{"compound": "zinc-blende AlAs", "space_group": "F-43m", "system": "at 1 GPa", "method": "revPBE", "hole effective mass mh* harmonically averaged over directions [mₑ]": 0.245}
{"compound": "fluorite CaF₂", "method": "r2SCAN meta-GGA", "hole effective mass mh* harmonically averaged over directions [mₑ]": 1.983}
{"compound": "Tl₂NaRhF₆", "space_group": "#225", "method": "r2SCAN meta-GGA", "remark": "doubtful", "hole effective mass mh* harmonically averaged over directions [mₑ]": 7.223}
{"compound": "MgZn2S3", "space_group": "I-4m2", "method": "GLLB-SC", "hole effective mass mh* harmonically averaged over directions [mₑ]": 0.538}
{"compound": "wurtzite BAs", "space_group": "#186", "method": "WC", "hole effective mass mh* harmonically averaged over directions [mₑ]": 0.288}
{"compound": "2H-SnS₂", "system": "under biaxial strain of +1.5% in the (0001) plane", "method": "PBE+D3(BJ)", "hole effective mass mh* harmonically averaged over directions [mₑ]": 0.442, "VRH shear modulus G [GPa]": 22.43, "Hill-averaged Young's modulus [GPa]": 54.92, "elastic tensor component C11 [GPa]": 114.7, "elastic tensor component C12 [GPa]": 28.98, "elastic tensor component C13 [GPa]": 13.80}
{"compound": "A-type La₂O₃", "system": "uniaxial strain ε = -2.4% along [0001]", "method": "WC", "remark": "doubtful", "hole effective mass mh* harmonically averaged over directions [mₑ]": 1.711}
{"compound": "Li₂ZrN₂", "space_group": "#164", "system": "under biaxial strain of +0.8% in the (0001) plane", "method": "DFT-LDA", "hole effective mass mh* harmonically averaged over directions [mₑ]": 0.492, "E_strained − E_unstrained [meV per atom]": 1.397, "average in-plane stress (σxx + σyy)/2 (tensile > 0) [GPa]": 3.299}
{"compound": "TiSiC2", "space_group": "P-4m2", "method": "r2SCAN meta-GGA", "hole effective mass mh* harmonically averaged over directions [mₑ]": 1.234}
{"compound": "ordered Sc₀.₅In₀.₅N", "space_group": "#129", "system": "m/n superlattice, m = 2, n = 2", "method": "DFT (PBE)", "hole effective mass mh* harmonically averaged over directions [mₑ]": 0.516}
{"compound": "GaAlN2", "space_group": "P3m1", "system": "+2% biaxial strain in the (11-20) plane", "method": "r2SCAN meta-GGA", "hole effective mass mh* harmonically averaged over directions [mₑ]": 0.578, "E_strained − E_unstrained [meV per atom]": 11.25, "average in-plane stress (σxx + σyy)/2 (tensile > 0) [GPa]": 8.316}
{"compound": "rock-salt PbTe", "space_group": "#225", "method": "DFT (PBEsol)", "hole effective mass mh* harmonically averaged over directions [mₑ]": 0.093, "VRH shear modulus G [GPa]": 27.32, "Hill-averaged Young's modulus [GPa]": 68.22, "elastic tensor component C11 [GPa]": 126.2, "elastic tensor component C12 [GPa]": 4.71, "elastic tensor component C44 [GPa]": 14.93, "experiment": "hole mass = 0.2 m_e (overall value), shear modulus = 22 GPa (cubic, polycrystal, 293 K), Young's modulus = 56 GPa (cubic, polycrystal, 293 K, isotropic average from single-crystal data), C11 = 105.3 GPa (altaite, 298 K), C12 = 7.64 GPa (single crystal, 303.2 K), C44 = 13.43 GPa (rock salt, 300 K)"}
{"compound": "BeZn₂S₃", "space_group": "#156", "system": "under biaxial strain of +3% in the (10-10) plane", "method": "GLLB-SC", "hole effective mass mh* harmonically averaged over directions [mₑ]": 0.500}
{"compound": "GeC", "space_group": "#166", "system": "+3% strain along [1-100], no Poisson relaxation", "method": "r2SCAN+D3(BJ)", "hole effective mass mh* harmonically averaged over directions [mₑ]": 0.280}
{"compound": "ordered Ga₀.₂₅Sc₀.₂₅Al₀.₅N", "space_group": "#166", "method": "DFT (PBEsol)", "hole effective mass mh* harmonically averaged over directions [mₑ]": 0.703, "VRH shear modulus G [GPa]": 168.8, "Hill-averaged Young's modulus [GPa]": 409.6, "elastic tensor component C11 [GPa]": 499.6, "elastic tensor component C12 [GPa]": 126.0}
{"compound": "Zr2N2S", "space_group": "P-3m1", "system": "+1% biaxial strain in the (0001) plane", "method": "DFT (PBEsol)", "hole effective mass mh* harmonically averaged over directions [mₑ]": 0.421, "VRH shear modulus G [GPa]": 82.54, "Hill-averaged Young's modulus [GPa]": 211.3, "elastic tensor component C11 [GPa]": 270.4, "elastic tensor component C12 [GPa]": 130.7}
{"compound": "zinc-blende GaP", "system": "at 1 gigapascals", "method": "DFT (PBEsol)", "hole effective mass mh* harmonically averaged over directions [mₑ]": 0.210, "VRH shear modulus G [GPa]": 53.48, "Hill-averaged Young's modulus [GPa]": 133.8, "elastic tensor component C11 [GPa]": 138.9, "elastic tensor component C12 [GPa]": 64.61, "experiment": "GaP (F-43m) at ambient pressure: shear modulus = 56.5 GPa, Young's modulus = 140 GPa; GaP (cubic ZnS structure, F-43m) at ambient pressure: C11 = 141.2 GPa; GaP (sphalerite, F-43m) at ambient pressure: hole mass = 0.67 m_e; GaP (zinc blende, F-43m) at ambient pressure: C12 = 62.03 GPa (300 K)"}
{"compound": "half-Heusler ZrNiGe", "space_group": "F-43m", "method": "WC", "hole effective mass mh* harmonically averaged over directions [mₑ]": 0.595}
{"compound": "rock-salt MgS", "system": "at 5 gigapascals", "method": "DFT (PBEsol)", "hole effective mass mh* harmonically averaged over directions [mₑ]": 0.486, "VRH shear modulus G [GPa]": 64.15, "Hill-averaged Young's modulus [GPa]": 158.3, "elastic tensor component C11 [GPa]": 199.6, "elastic tensor component C12 [GPa]": 48.75}
{"compound": "NaCl-type SrS", "system": "+1% strain along [001], no Poisson relaxation", "method": "DFT (PBE)", "hole effective mass mh* harmonically averaged over directions [mₑ]": 0.524, "E_strained − E_unstrained [meV per atom]": 0.957, "applied uniaxial stress (σ > 0 for tension) [GPa]": 1.046}
{"compound": "hexagonal La2O2S", "space_group": "P-3m1", "system": "+3% biaxial strain in the (0001) plane", "method": "DFT (PBE)", "hole effective mass mh* harmonically averaged over directions [mₑ]": 2.076}
{"compound": "Zn2HgSSe2", "space_group": "I-4m2", "method": "r2SCAN meta-GGA", "hole effective mass mh* harmonically averaged over directions [mₑ]": 0.223}
{"compound": "zinc-blende BeSe", "space_group": "#216", "system": "(001) plane strained biaxially by -2.25%, remaining dimensions unchanged", "method": "DFT (PBE)", "hole effective mass mh* harmonically averaged over directions [mₑ]": 0.350}
{"compound": "Rb₄IF₃", "space_group": "#221", "method": "DFT (PBEsol)", "hole effective mass mh* harmonically averaged over directions [mₑ]": 1.037, "VRH shear modulus G [GPa]": 8.84, "Hill-averaged Young's modulus [GPa]": 22.50, "highest zone-center phonon frequency of the computed cell [cm^-1]": 179.6, "ν_VRH": 0.272, "longitudinal sound velocity vl (polycrystalline) [km s⁻¹]": 2.901}